Calculated properties

When Mn3Pd5 (space group P4/mmm) is calculated with r²SCAN, the elastic tensor component C11 is 231 GPa, the elastic tensor component C12 is 76.7 GPa, the elastic tensor component C13 is 133 GPa, the elastic tensor component C33 is 203 GPa, the elastic tensor component C44 is 91.4 GPa and the elastic tensor component C66 is 52.0 GPa.

When Mg14ZnIn (space group P4/mmm) is calculated with r²SCAN, the elastic tensor component C11 is 73.4 GPa, the elastic tensor component C12 is 16.9 GPa, the elastic tensor component C13 is 35.1 GPa, the elastic tensor component C33 is 54.7 GPa, the elastic tensor component C44 is 27.3 GPa and the elastic tensor component C66 is 14.9 GPa.

When Ag3GeF7 (space group Cm, no. 8) is calculated with r²SCAN, the elastic tensor component C11 is 46.1 GPa, the elastic tensor component C12 is 38.6 GPa, the elastic tensor component C13 is 42.1 GPa, the elastic tensor component C22 is 67.9 GPa, the elastic tensor component C23 is 52.7 GPa and the elastic tensor component C33 is 69.3 GPa.

We ran r2SCAN+rVV10 on AlSr6Sb2 (space group P-62m, no. 189) and found that its elastic tensor component C11 is 46.7 GPa, its elastic tensor component C12 is 28.9 GPa, its elastic tensor component C13 is 16.0 GPa, its elastic tensor component C33 is 49.2 GPa and its elastic tensor component C44 is 24.0 GPa.

We ran r²SCAN on CaZn4 (space group I4/mmm) and found that its elastic tensor component C11 is 70.2 GPa, its elastic tensor component C12 is 54.6 GPa, its elastic tensor component C13 is 58.7 GPa, its elastic tensor component C33 is 82.1 GPa, its elastic tensor component C44 is 29.3 GPa and its elastic tensor component C66 is 27.3 GPa.

We ran r2SCAN+rVV10 on Cu2Ba2Te2S (space group C2/m, no. 12) and found that its elastic tensor component C44 is 21.1 GPa, its elastic tensor component C55 is 24.4 GPa, its elastic tensor component C66 is 20.0 GPa, its elastic tensor component C15 is 5.0 GPa, its elastic tensor component C25 is 5.7 GPa and its elastic tensor component C35 is -4.1 GPa.

We ran r2SCAN+U on Ti4O7 (space group P1, no. 1) and found that its elastic tensor component C45 is -0.5 GPa, its elastic tensor component C46 is 4.4 GPa and its elastic tensor component C56 is -8.8 GPa.

When MgPd4Zn8 (space group I4/mmm) is calculated with r²SCAN, the elastic tensor component C11 is 188 GPa, the elastic tensor component C12 is 59.5 GPa, the elastic tensor component C13 is 77.9 GPa, the elastic tensor component C33 is 188 GPa, the elastic tensor component C44 is 36.6 GPa and the elastic tensor component C66 is 15.6 GPa.